Computed values

GeK2MgTe4 [I-42m]
functional: HISS
cell volume per atom: 33.6 A^3/atom

CdSnZn2Te4 [I-4], -0.75% uniaxial strain along [001]
functional: DFT-LDA
cell volume per atom: 31.7 A^3/atom